Calculated properties

At the DFT-r2SCAN level, cubic Te1 Zn1 [F-43m] (in tension along [111], other stresses relaxed) shows a Young's modulus (at small strain) of 83 GPa. According to DFT-r2SCAN, rhombohedral Ge1 Te1 [R3m] (polar rhombohedral structure, in tension along [10-11], other stresses relaxed) has a Young's modulus (at small strain) of 29.9 GPa. At the DFT-r2SCAN level, cubic Be1 Se1 [F-43m] (in tension along [100], other stresses relaxed) shows a Young's modulus (at small strain) of 104 GPa. According to DFT-r2SCAN, orthorhombic Si2 Zr1 [Cmcm] (C49 structure, axes c < a < b, in tension along [001], other stresses relaxed) has a Young's modulus (at small strain) of 257 GPa.